DFT results

Formula & Space group & System & Functional & Computed maximum bandgap in the neighbourhood of the Fermi energy [eV] & Computed energy gap between occupied and unoccupied states [eV] \\
\hline
Ga4Al3N7 & Cm & In substituting for Ga (site 4 of 4), 1 in 8 & optB88-vdW & 2.381 & 2.381 \\